Computed values

Within DFT (LDA), tetragonal K2TeBr4 (I4/mmm) is found to have a bulk elastic modulus of 16 GPa.

Within r2SCAN+D3(BJ), monoclinic Hf3TeS2H3Br3 (Cm) (remark: doubtful) is found to have an effective mass of electrons of 0.70 m_0.

Within DFT (LDA), Ba4SeTe3 (Cmmm) is found to have a formation energy per atom of -1.84 eV/atom.

Within optB88-vdW, InB3Sb2As2 (Amm2) is found to have a formation energy per atom of 0.43 eV/atom.

MgAg2PbS4 (P-42m) was studied in DFT-r2SCAN (remark: without LO-TO splitting), where its highest optical phonon frequency at Γ equals 340 1/cm.

Within DFT-r2SCAN, hexagonal BaGeTeO6 (P-6c2) is found to have a static εr of 9.0.

Within DFT-PBEsol, rhombohedral Rb2InBiI6 (R3) (external pressure of 1 GPa) is found to have a frequency of the lowest Γ-point optical mode (negative values denote imaginary frequencies) of 18.37 1/cm.

In3AlP3Sb (Pmm2) was studied in DFT-HSE06, where its formation energy per atom equals -0.34 eV/atom.